{"compound": "C5CrMo2W2", "space_group": "No. 8", "method": "mBEEF", "remark": "doubtful: it includes the strain energy of another functional's geometry", "ΔE relative to the Amm2 ordered structure (25% unlike pairs) [meV per atom]": -5.796}